At the DFT-HSE06 level, a-Al0.54Si0.37Ta0.09Ox (remark: a learned potential made the glass) shows a computed electronic gap counting tail states of 5.12 eV.

According to DFT-HSE06, a-Si-Al-O-N (cation ratio Si:Al = 95:5, N/(N+O) = 0.31) (remark: a learned potential made the glass) has a computed electronic gap counting tail states of 4.90 eV.

At the DFT-HSE06 level, a-Si0.49Mg0.42Ta0.09Ox (remark: a learned potential made the glass) shows a computed electronic gap counting tail states of 5.37 eV.

At the DFT-HSE06 level, amorphous Al50Ta36Si14 oxide (remark: a learned potential made the glass) shows a computed electronic gap counting tail states of 5.18 eV.

At the DFT-r2SCAN level, a-Al-Si-O-N (cation ratio Al:Si = 51:49, N/(N+O) = 0.11) (remark: a learned potential made the glass) shows a computed electronic gap counting tail states of 3.50 eV.

According to DFT-HSE06, amorphous silicon titanium oxide (Ti/(Si+Ti) = 0.07) (remark: a learned potential made the glass) has a computed electronic gap counting tail states of 5.55 eV.

At the DFT-HSE06 level, a-Si-Sc-O-N (cation ratio Si:Sc = 89:11, N/(N+O) = 0.3) (remark: a learned potential made the glass) shows a computed electronic gap counting tail states of 4.78 eV.

According to DFT-HSE06, a-La0.6Si0.4Ox (remark: a learned potential made the glass) has a computed electronic gap counting tail states of 5.56 eV.